Crystal & System & Method & Remark & C 1s binding energy (referenced to the vacuum level of the adsorbate-free surface, calibrated to one measured line) [eV] \\
\hline
SiO$_{2}$(101) (α-cristobalite, single SiOH: 4.9 nm⁻²) & C atom (bonded to H and 2 C; one of 4 alike) of intact adsorbed ScCp3, surface concentration Γ = 0.61 nm⁻² & r2SCAN ΔSCF on r2SCAN+rVV10 geometries & its lab check passed, but had no case like this; partly dissociated, with a bond stretched by over 18% & 288.51 \\